Simulation summary

Task: estimate the DFT (PBEsol) result for TiNbMoSi<sub>6</sub> (titanium niobium molybdenum silicide) (space group #3).
Answer: lowest optical phonon at the zone centre (negative if imaginary) 149.3 cm⁻¹, electron-phonon coupling constant λ 0.288 and electrons' mean free path at 300 K 8.578 nm

Task: estimate the PET-MAD-S 1.6 (machine-learned potential) result for Zn<sub>5</sub>SSe<sub>4</sub> (space group #119) (remark: without LO-TO splitting).
Answer: highest zone-center phonon frequency 296 cm⁻¹